| Formula | System | Functional | Remark | Log10 of the rate constant of the reaction from the adsorbed state in s⁻¹ (250 °C) |
|---|---|---|---|---|
| pristine Cu(111) | reaction AlH3(NMe3) → AlH3* + NMe3* (AlH3(NMe3) = trihydrido(trimethylamine)aluminium), 0.88 nm² supercell, gas pressure 10 Pa | transition-state theory on optB88-vdW//r²SCAN+rVV10 | r2SCAN+rVV10 missed its lab check on sticking probabilities; the saddle may be that of another motion; with estimated vibrations | 6.1 |